First-principles data

| formula | space group | case | method | remark | result |
|---|---|---|---|---|---|
| N at the coincidence interface of Cu(111) with N-terminated TiN(111) | - | most stable site, one solute atom per 0.66 nm², matched at 4:3 surface cells, rotated by 30°, TiN strained by -2.4% and -2.4% | DFT (r2SCAN) | an idealized interface, with no sites tried inside the TiN | distance from the N solute to the nearest Cu atom 1.92 angstrom; q_Bader of the N solute -1.25 e; atomic volume of the N solute (Voronoi) 7.1 Å^3 |
| OH-functionalized amorphous SiO2 at 4.1 OH/nm² | - | etch step (*O)3SiCl + HCl(g) → (*O)2SiCl2 + *OH (HCl breaking the Si-O back bond), at the Si that starts bonded to O at 1.61, O at 1.62, O at 1.64 and Cl at 2.04 Å, whose 1.64 Å bond breaks, 1.45 nm² cell | HSE06-D3(BJ)//r2SCAN+rVV10 with a ωB97M-V cluster correction | r2SCAN+rVV10 missed its lab check on barriers; one patch of a glass that a learned potential made; one site of one small amorphous model; the reference surface relaxed to a lower form; the surface is metastable, as it has a lower form | activation barrier relative to the adsorbed reactants 1.42 eV; barrier height relative to the separated reactants 0.97 eV; reverse activation barrier 1.55 eV |
| AlB2-type NbB2 | P6/mmm | (10-10) top surface, current in that plane and perpendicular to [-12-10], single crystal with fully diffuse surfaces | r2SCAN + a Boltzmann size-effect model | not checked against measurements; its bulk resistivity comes from a calculation that missed its lab check | ρ(295 K) of a square wire, w = h = 5 nm 21.9 μΩ-cm; ρ(295 K) of a square wire, w = h = 10 nm 15.5 μΩ-cm; ρ(295 K) of a square wire, w = h = 20 nm 12.3 μΩ-cm |
| an isolated pair of neutral Ag and Ba atoms | - | lowest electronic state found, spin-unrestricted | scalar-relativistic r2SCAN | - | N↑ − N↓ at 1.5 Å separation 1; N↑ − N↓ at 1.6 Å separation 1; N↑ − N↓ at 1.8 Å separation 1; N↑ − N↓ at 2 Å separation 1; N↑ − N↓ at 2.2 Å separation 1; N↑ − N↓ at 2.4 Å separation 1 |